- SiSI2 [C2/m], -1.5% uniaxial deformation along [010]: rVV10 longest S–neighbour distance in the first coordination sphere 2.072 Å, mean lateral strain ε_lat 0.772 %